At the rev-vdW-DF2 level, SnTiMoSe6 (Cm) shows a calculated band gap of 0.00 eV.
According to MACE-MPA-0+D3(BJ) (machine-learned potential), PbGeP2 (R3m) has a formation energy of 0.18 eV/atom.